{"formula": "step ScCl* + H* → Sc* + HCl* on the Al/Sc-terminated Al₃Sc(111) surface", "xc": "r2SCAN+rVV10//rev-vdW-DF2", "remark": "this method puts whole depositions too far uphill", "reaction energy with each species adsorbed separately [eV]": 3.00}
{"formula": "wurtzite-structure Al₀.₆₇Sc₀.₃₃N containing 8.33 at.% zinc and 8.33 at.% hafnium relative to total cations", "case": "stress-free, one quasi-random Al24Sc16Hf4Zn4N48 cell", "xc": "r2SCAN+rVV10", "mean BEC of Al perpendicular to c [e]": 2.69, "Z*33(Al), mean, with axis 3 along c [e]": 2.79, "mean BEC of Sc perpendicular to c [e]": 3.03, "Z*33(Sc), mean, with axis 3 along c [e]": 3.34, "mean BEC of Hf perpendicular to c [e]": 3.61, "Z*33(Hf), mean, with axis 3 along c [e]": 4.38}
{"formula": "Ir", "sg": "Fm-3m, no. 225", "case": "Bᵢ diffusion, under 1 bar each of B2H6 and H2, as if the solution stayed dilute and no compound formed", "xc": "r2SCAN + harmonic transition-state theory", "remark": "this method missed its lab check on diffusivities; beyond the dilute limit, so only a formal value", "common logarithm of the permeability coefficient in atoms per metre per second at 400 °C": 3.6, "common logarithm of the permeability coefficient in atoms per metre per second at 800 °C": 12.7}
{"formula": "Y₂O₃ (bixbyite), (111) surface, no adsorbates", "case": "reaction Y(tfac)* + Htfac(g) → Y(tfac)2* + H* (on O) (tfac = trifluoroacetylacetonate) at a top Y atom (originally bonded to 5 O), 1.94 nm² cell", "xc": "ωB97M-V//r2SCAN+rVV10", "remark": "not checked against measurements; a state may be metastable", "reaction energy for uptake of the ligand [eV]": -2.34}
{"formula": "chlorine-on-oxygen substitutional defect in amorphous indium-gallium-zinc oxide (In:Ga:Zn molar ratio of 2:3:1)", "case": "mean over sites, Fermi level at the conduction band minimum, against ½Cl2 and ½O2", "xc": "hybrid DFT (HSE06)", "remark": "a learned potential made the glass; not checked against measurements", "energy required to form the defect in charge state +1 [eV]": 2.19}
{"formula": "IrSi(101) surface", "sg": "Pnma, no. 62", "case": "outer planes as cut: Si/Ir2/Ir2/Si at depths of 0.0/0.2/1.9/2.1 Å, axes: 5.6 × 3.3 × 6.3 Å", "xc": "rev-vdW-DF2", "remark": "not checked against measurements", "surface energy per unit area (at mid-range chemical potentials) [J/m²]": 3.03, "surface energy per unit area (Si-poor limit) [J/m²]": 2.81, "surface energy per unit area (Si-rich limit) [J/m²]": 3.25}
{"formula": "Nb₅Si₃", "sg": "I4/mcm, no. 140", "xc": "rev-vdW-DF2", "harmonic formation enthalpy at 298 K [eV atom⁻¹]": -0.653}
{"formula": "fluorinated alpha-Al₂O₃(0001), 15.3 F/nm²", "case": "reaction Al* + 3 F* + 3 C2H6(g) → Al vacancy + Al(C2H5)3(g) + 3 HF(g) at a top Al atom (originally bonded to 3 O and 3 F), 1.37 nm² cell", "xc": "HSE06-D3(BJ)//r2SCAN+rVV10", "remark": "r2SCAN+rVV10 missed its lab check on which materials etch", "ΔE_rxn per atom removed (overall reaction) [eV]": 10.47}
{"formula": "SiH3(NMe2) adsorbed on a free sheet of graphene", "case": "coverage 0.77 per nm², intact", "xc": "r2SCAN+rVV10", "remark": "not checked against measurements", "adsorption energy (negative if bound) [eV]": -0.46}
{"formula": "single Ti atom on freestanding 1H-phase MoS₂ monolayer with two S vacancies on opposite faces at nearest sites", "xc": "RPBE on r2SCAN+rVV10 geometries", "remark": "the same calculation in r2SCAN+rVV10 missed its lab check", "binding energy at the global-minimum site with respect to the free atom, positive if bound [eV]": 4.45, "saddle-point energy for permeation relative to the free atom [eV]": -0.67, "energy change from an adatom on the pristine sheet to the most stable site [eV]": -2.37, "energy change from an adatom on the pristine sheet to the transition state for crossing the sheet [eV]": 1.42}
{"formula": "AlH(CH₃)₂Br(a) → AlH(CH₃)₂(a) + Br(a) on the Al-terminated (110) face of Al₃Ta", "xc": "r2SCAN+rVV10//rev-vdW-DF2", "remark": "this method puts whole depositions too far uphill", "reaction energy with each species adsorbed separately [eV]": -0.40}
{"formula": "InGaZnO₄", "sg": "P2/m, no. 10", "case": "complex of an Al dopant on a Zn site and a N dopant on an O site, Ga and Zn ordered in rows, charge +1, spin 1/2, on the O site with 2 Ga and 2 Zn at a mean 2.03 Å, about Cs symmetry, nucleus: Ga with 4 O at 1.87 to 2.17 Å and 1 N at 1.96 Å, 1.96 Å from the atom with the most spin, mean of 2 alike", "xc": "PBEsol on HSE06 geometries", "remark": "the isotropic part lacks core polarization", "isotropic hyperfine parameter a(⁶⁹Ga) [MHz]": -100, "⁶⁹Ga anisotropic hyperfine parameter b (A∥ = a + 2b) [MHz]": -0.95}
{"formula": "second transition state in the aqueous cleavage of the Si-Si bond of Si(GeH3)(SiH3)(OH)-SiH3 (a cluster model of SiGe) by water", "case": "3 further explicit waters, in pure water, direct path with no adduct; at this point: H transfer", "xc": "ωB97M-V/SMD//B3LYP-D4", "intrinsic atomic orbital partial charge on the central silicon atom [e]": 1.10, "intrinsic atomic orbital (IAO) charge of the departing silicon [e]": -0.06}
{"formula": "the reaction CuI* → Cu* + I* on Al-terminated θ-CuAl2(001)", "xc": "optB88-vdW//rev-vdW-DF2", "remark": "this method puts whole depositions too far uphill; the surface itself rearranges", "reaction energy with each species adsorbed separately [eV]": 0.21}
{"formula": "process WBr₄(g) + e⁻ → WBr₃(g) + Br⁺(g) + 2e⁻", "xc": "ωB97M-V//ωB97X-D3(BJ)", "remark": "not checked against measurements", "thermochemical threshold at 0 K [eV]": 14.85}
{"formula": "O interstitial in an amorphous In-Ga mixed oxide (In:Ga = 3:1 by moles of metal)", "case": "at a site where it rests at charge 0 as a peroxide ion, with O bonded to Ga at 1.90 Å, In at 2.24 Å, In at 2.45 Å, and O bonded to In at 2.18 Å, In at 2.28 Å", "xc": "DFT (r2SCAN)", "remark": "a learned potential made the glass; not checked against measurements, and a related check on crystals missed; the RPA puts such levels lower in energy; one site in one model", "(0/2−) transition level below the conduction band [eV]": 0.48}
{"formula": "alpha-quartz SiO₂", "sg": "P3₂21, no. 154", "case": "complex of a vacant Si site and interstitial H, charge 0, spin 1/2, about C1 symmetry, nucleus: O with 2 Si at 1.69 to 1.70 Å, part of the defect, 2.9 Å from the atom with the most spin", "xc": "r2SCAN on HSE06 geometries", "remark": "in a test radical the isotropic part was over 25% off the all-electron value", "Fermi contact hyperfine coupling a_iso of ¹⁷O [MHz]": 0.87, "anisotropic part b of the ¹⁷O hyperfine interaction (A∥ = a_iso + 2b) [MHz]": -0.31}
{"formula": "zinc-blende GaAs", "sg": "F-43m, no. 216", "case": "C dopant on a Ga site, neutral, 1 unpaired electron", "xc": "r2SCAN + T-matrix", "remark": "not checked against measurements; leaves out scattering by the defect's spin or reorientation; the change in the bonds probably reaches beyond the atoms calculated", "phonon frequency at the scattering resonance [THz]": 3.5}
{"formula": "the aqueous reaction HOCl + SiH(OSiH3)3 → HCl + Si(OH)(OSiH3)3", "case": "undissociated molecules at 1 mol/L in pure water, no explicit solvent", "xc": "LC-ωPBE-D3(BJ)/SMD//B3LYP-D4", "remark": "checked against only a few measurements", "Gibbs free energy of reaction at 25 °C [kJ/mol]": -362.8}
{"formula": "clean (100)-oriented TiN surface", "case": "reaction Mo(C6H6)2 → C12H11Mo* + H* (by C-H scission, on the surface's metal atoms) at a full inhibitor layer of acetylacetone (enol) (bound by Hacac → C5H7O2* + ½ H2; 3.4 per nm²), 1.78 nm² cell", "xc": "optB88-vdW//r2SCAN+rVV10", "remark": "not checked against measurements; a structure isn't fully relaxed; from a constrained structure, not a true saddle", "ΔETS (vs. separated reactants) [eV]": 4.62, "transition-state energy difference between the inhibited and uninhibited surfaces (inhibited − uninhibited, each at its best site) [eV]": 4.31}
{"formula": "the gas-phase dissociative ionization e⁻ + SnFI → SnF + I⁺ + 2 e⁻", "xc": "CCSD(T)//ωB97X-D3(BJ)", "remark": "not checked against measurements", "thermochemical threshold at 0 K [eV]": 13.00}
{"formula": "abstraction reaction MoOF₄ + SiH₃ → MoOF₃ + SiH₃F in the gas phase", "xc": "PW6B95-D3(BJ)//ωB97X-D3(BJ)", "remark": "the same calculation in ωB97M-V missed its lab check on transition metals' reaction enthalpies", "heat of reaction ΔH at 298 K [kJ/mol]": -201.6}
{"formula": "missing oxygen atom in the amorphous Ga₂O₃ network", "case": "Fermi level at the conduction band minimum, against ½O2", "xc": "HISS", "remark": "a learned potential made the glass; not checked against measurements", "σ of the defect formation energy E^f over all sampled sites for q = +2 [eV]": 0.74, "σ of the defect formation energy E^f over all sampled sites for q = 0 [eV]": 0.38}
{"formula": "4H-SiC", "case": "complex of a P dopant on a C site and a vacant C site, in its lowest form at each charge", "xc": "hybrid DFT (HSE06)", "remark": "not checked against measurements", "formation energy change ΔE_form at the VBM for defect charge +1 and a -1.5% hydrostatic change in cell volume [meV]": 193, "formation energy change ΔE_form at the VBM for defect charge +1 and a +1.5% hydrostatic change in cell volume [meV]": -197, "change in defect formation energy at -2% biaxial strain in the (001) plane for charge state +1, with the Fermi level at the VBM [meV]": 397, "change in defect formation energy at +2% biaxial strain in the (001) plane for charge state +1, with the Fermi level at the VBM [meV]": -379, "strain-induced shift in formation energy for the lowest-energy defect orientation, uniaxial stress along [100], -1% strain, q = +1, EF = E_VBM [meV]": 26, "strain-induced shift in formation energy for the lowest-energy defect orientation, uniaxial stress along [100], +1% strain, q = +1, EF = E_VBM [meV]": -104}
{"formula": "polar orthorhombic (Pca21) HfO2 with Zr on 50% of the cation sites, with the dopants filling adjacent cation planes in turn, normal to the polar phase's b axis", "case": "stress-free, Hf16Zr16O64 cell, uniform polarization reversal through the tetragonal structure", "xc": "r2SCAN+rVV10", "remark": "this method missed its lab check; real films switch at far lower fields", "intrinsic Ec from the steepest slope of the path (forward) [MV/cm]": 15.1, "Ec,int from the path's maximum slope, backward direction [MV/cm]": 15.1}
{"formula": "substrate-free ZrO₂ film 5 cation layers thick, cut parallel to the (-111) plane of the monoclinic P21/c crystal", "case": "with 4 H2O taken up on each face per 44 Å² cell", "xc": "one-shot HSE06 on r2SCAN+rVV10 orbitals and geometries", "remark": "not checked against measurements; some molecules are loosely bound and turn easily; sensitive to the arrangement of H; the k-mesh can miss a band edge", "χ (bulk CBM, two-surface average) [eV]": 0.98}
{"formula": "gas-phase dissociative electron attachment e⁻ + Zr(NEt2) → Zr⁻ + NEt2", "xc": "PBE0-D3(BJ)//ωB97X-D3(BJ)", "remark": "not checked against measurements; a ground state's spin is unsure; an atom's spin-orbit lowering may be too small", "thermochemical threshold at 0 K [eV]": 2.85}
{"formula": "gas-phase reaction [YI3]2 → 2 YI3", "xc": "a collision-limit estimate on ωB97M-V//PBE0-D3(BJ)", "remark": "not checked against measurements", "maximum possible log10 k∞ at 200 °C, k∞ in s⁻¹": -3.4, "maximum possible log10 k∞ at 300 °C, k∞ in s⁻¹": 0.5, "maximum possible log10 k∞ at 400 °C, k∞ in s⁻¹": 3.3}
{"formula": "a regular Si-Si bond near the interface of nitrided SiO2 on Si(001)", "case": "1.2 Å into the Si from interface 1, total charge 0, reaction: Si-Si + HCl → Si-Cl + H-Si", "xc": "RPBE", "remark": "one path at one site in one model; a route with other bond changes is lower; more than one step, with one saddle converged; not checked against measurements", "saddle-point energy relative to the neutral site and HCl at infinite separation [eV]": 2.21}
{"formula": "rutile SnO₂", "sg": "P4₂/mnm, no. 136", "case": "oxygen–tin divacancy, charge -1, spin 1/2, about C1 symmetry, nucleus: Sn with 6 O at 1.93 to 2.13 Å, 2.09 Å from the atom with the most spin", "xc": "DD-PBE0 on HSE06 geometries", "atomic spin population (Voronoi partitioning) [electrons]": -0.005}
{"formula": "adsorbate-free Ru(0001) surface", "case": "ordered monolayer of the carboxylic acid C13H23F3O2 (R-COOH → RCOO* + ½ H2, R = 12,12,12-trifluorododecyl), 4.54 molecules per nm², 2 per cell", "xc": "rev-vdW-DF2", "remark": "not checked against measurements", "average reaction energy per adsorbate (uncoated surface and gas as reference, negative = favourable) [eV]": -2.34, "SAM formation energy per area vs the unfunctionalized surface and gas-phase precursor (favorable when negative) [eV/nm²]": -10.6, "bare-substrate work function [eV]": 5.34}
{"formula": "gaseous TiCl3(OAc)", "case": "name: (acetato)trichlorotitanium", "xc": "binary-encounter-Bethe (BEB) theory on Hartree-Fock orbitals with an ωB97M-V threshold", "remark": "not checked against measurements; Hartree-Fock's electronic state may differ from DFT's", "electron-impact total ionization cross section (TICS) at 12 eV [Å²]": 0.0970, "electron-impact total ionization cross section (TICS) at 15 eV [Å²]": 1.29, "electron-impact total ionization cross section (TICS) at 20 eV [Å²]": 5.11, "electron-impact total ionization cross section (TICS) at 30 eV [Å²]": 11.0, "electron-impact total ionization cross section (TICS) at 50 eV [Å²]": 16.2, "electron-impact total ionization cross section (TICS) at 70 eV [Å²]": 17.7}